intermetallic SrPt2Cd4 (P42/mnm, #136)
functional: r2SCAN
magnetic moment: 0.00 μB per atom

CuReN2 (copper rhenium nitride) (P63/mmc, #194)
functional: r2SCAN
magnetic moment: 0.00 μB per atom

Sn2SbAs (R-3m, #166)
functional: r2SCAN+rVV10
magnetic moment: 0.00 μB per atom

ThCr2Si2-type ScCo2Si2
functional: r2SCAN
magnetic moment: 0.00 μB per atom